Calculated properties

## non-crystalline InGaZnO4 formed by cooling at 3 kelvin per picosecond, O atom (bonded to 2 Ga and 2 Zn; 2.30 Å from the defect) at an O vacancy holding one H (charge +1; as H on metal; the missing O was bonded to 1 Ga and 2 Zn; nearest metals Ga at 1.5 Å, Zn at 2.0 Å, Zn at 2.6 Å, Ga at 2.9 Å and Ga at 2.9 Å)
r2SCAN results
remark: not checked against measurements; a learned potential made the glass; includes a lasting rearrangement of the glass; without the cell's charged background, about 0.2 eV higher per unit of positive charge; with the core hole its sign may differ
initial-state O 1s core-level binding energy shift relative to the O average in the defect-free film: 0.93 eV
initial-state oxygen 1s core-electron binding energy minus that of the same atom without the defect: 0.21 eV